Computed values

Calculations on PbAuLa (P63/mmc) with r2SCAN yield a nearest neighbours (Au–Pb) of 2.79 Å and a nearest neighbours (La–Au) of 3.47 Å.
With r²SCAN+rVV10, we obtain for YLa2K3S6 (C2/m) a hole mass (along a) of 1.1 m_e, a hole mass (along b) of 1.1 m_e and a hole mass (normal to the ab plane) of 3.9 m_e.
With r2SCAN, we obtain for IrCoMg2As2 (Ibam) a net moment of 0.00 μB per atom.
Calculations on SnPd3Y4 (Pmm2) with r2SCAN yield a bulk modulus of 82 GPa.
With r2SCAN, we obtain for SrSi6 (Cmcm) an interband ε2 (0.5 eV) of 28, an interband ε2 (0.75 eV) of 14, an interband ε2 (1 eV) of 11, an interband ε2 (1.25 eV) of 6.5, an interband ε2 (1.5 eV) of 6.8 and an interband ε2 (2 eV) of 10.
With r2SCAN, we obtain for ZnMgScLa (P4mm) (remark: metallic, and in good metals electrons carry most of the heat) a bulk over shear modulus of 1.99, a longitudinal sound speed of 4.17 km/s, a transverse sound speed of 2.29 km/s, a mean sound speed of 2.55 km/s, a Debye temperature of 261 K and a minimum lattice thermal conductivity of 0.57 W/(m K).
Calculations on Pt9TiSc2 (P4/mmm) with r2SCAN yield a states at the Fermi level per eV per atom of its element (Sc 3d) of 0.10, a states at the Fermi level per eV per atom of its element (Ti 3d) of 0.22 and a states at the Fermi level per eV per atom of its element (Pt 5d) of 0.62.
With r2SCAN, we obtain for Y2BC2 (I4/mmm) a field gradient Vzz (C) of -0.93 ×10²¹ V/m² and a field gradient's asymmetry (C) of 0.00.
With r²SCAN+rVV10, we obtain for C11H9NO2Se (P-1) a mean electron mass of 8.20 electron masses.
With r²SCAN shifted to the HSE06 gap, we obtain for OsSbAs (Pmn21) a computed onset above band gap of 0.45 eV, an onset of direct absorption at 10 per μm of 1.79 eV, a direct absorption at 589 nm of 17 per μm and an efficiency of an ideal solar cell 0.5 μm thick by direct absorption of 19.8 %.
Calculations on YbCo2 (Fd-3m) with r2SCAN yield a magnetisation of 0.77 T and a spin polarisation at Fermi level of -76 %.
With r2SCAN, we obtain for HfNi9Al2 (P4/mmm) an interband ε2 (3 eV) of 13 and an interband ε2 (5 eV) of 8.6.
With r²SCAN+SOC, we obtain for Al3Pt4Mn (R-3m) a magnetic anisotropy constant of -0.36 MJ/m³, a magnetic anisotropy energy of -0.26 meV per magnetic atom and a spin magnetisation of 0.45 T.
With r2SCAN, we obtain for GaIrLa2 (P21/m) a reflectance (450 nm) of 44 %, a reflectance (550 nm) of 44 %, a reflectance (633 nm) of 47 % and a reflectance (650 nm) of 50 %.
Calculations on AgPtMg (C2/m) with r2SCAN yield an interband ε2 (3 eV) of 7.6 and an interband ε2 (5 eV) of 4.8.
With r²SCAN+rVV10 shifted to the HSE06 gap, we obtain for LiRbSeCl6 (P312) an onset of direct absorption at 1 per μm of 3.94 eV, a computed onset above band gap of 0.05 eV, an onset of direct absorption at 10 per μm of 3.94 eV, a direct absorption at 589 nm of 0.00 per μm and an efficiency of an ideal solar cell 0.5 μm thick by direct absorption of 0.1 %.